Computed values

monoclinic RbO2F2 [C2/m]; HSE06 hybrid DFT; volume: 19.8 Å³ per atom
cubic LiCu3TiTe4 (lithium copper titanium telluride) [P-43m], under biaxial strain of +4.5% in the (111) plane; DFT (PBEsol) (remark: without LO-TO splitting); top optical phonon: 314 cm⁻¹